First-principles data

rVV10 gives Mg3CuAl3Si2 [P-62m] a formation enthalpy of -0.1 eV per atom. DFT (r2SCAN) gives Sn2GeSi2 [R-3m] (-0.8% biaxial strain in the (0001) plane) (remark: without LO-TO splitting) a top zone-centre optical mode of 404 cm^-1. hybrid DFT (HSE06) predicts that Ba$_{4}$Ge$_{3}$O$_{10}$ [I4/mmm] (under uniaxial strain of +1.5% in the [110] direction) has a lowest ω$_{opt}$(Γ) (< 0 if imaginary) of 64.49 cm^-1. DFT (r2SCAN) predicts that the rubidium magnesium antimonide RbMgSb [P4/nmm] (remark: without LO-TO splitting) has a top zone-centre optical mode of 261 cm^-1. DFT (r2SCAN) predicts that Ni2AuAg [Fm-3m] has a volume per atom of 14 Å3/atom. PET-MAD-S 1.6+D3(BJ) (machine-learned potential) gives VRhSn [F-43m] a lowest ω$_{opt}$(Γ) (< 0 if imaginary) of 201.6 cm^-1, a lattice thermal conductivity at 300 K, averaged over x, y and z of 9.881 W/(m·K) and a direction-averaged lattice contribution to the thermal conductivity at 300 K with every element isotopically pure of 10.16 W/(m·K). DFT-PBEsol predicts that Zn$_{3}$SeTe$_{2}$ [P6$_{3}$mc] has a C$_{13}$ of 30.32 GPa, a C$_{33}$ of 106.6 GPa, a C$_{44}$ of 20.32 GPa, a Poisson's ratio (Voigt–Reuss–Hill average) of 0.301, a v$_{L}$ (polycrystal) of 3.917 km/s and a transverse wave speed c$_{T}$ in a polycrystalline solid of 2.088 km/s. DFT-PBEsol gives the chromium germanide Cr$_{7}$Ge [Pm-3] a volume per atom of 11 Å3/atom.